Q: What does MACE-MPA-0 (machine-learned potential) give for the (100) surface plane of AgSO4 (I-4) (slab thickness = 5.9 Å)?
A: The surface energy γ is 0.01 J/m2.